Computed values

LaMgIO6 [P312, no. 149], temperature: 300 | Boltzmann equation in r²SCAN | mean lattice thermal conductivity in r2SCAN at 300 K: 6.3 W/(m K) | lattice thermal conductivity in its worst direction at 300 K by the Boltzmann equation in r2SCAN: 6.22 W/(m K) | ratio of the best direction's lattice thermal conductivity to the worst's at 300 K by the Boltzmann equation in r2SCAN: 1.03 | mean width of the phonons, as a share of their frequency, at 300 K by the Boltzmann equation in r2SCAN: 1.42 % | share of the lattice thermal conductivity that is tunnelling between modes at 300 K by the Boltzmann equation in r2SCAN: 3.00 %